{"compound": "ZnTiMoO6", "space_group": "Cm", "method": "DFT (LDA)", "mean distance from the Mo site to its 6 nearest neighbours [Å]": 1.922}
{"compound": "CuAl7", "space_group": "C2/m", "system": "-2.4% biaxial strain in the (001) plane", "method": "DFT (LDA)", "density of states within about 0.2 eV of the Fermi level [states/eV per atom]": 0.361}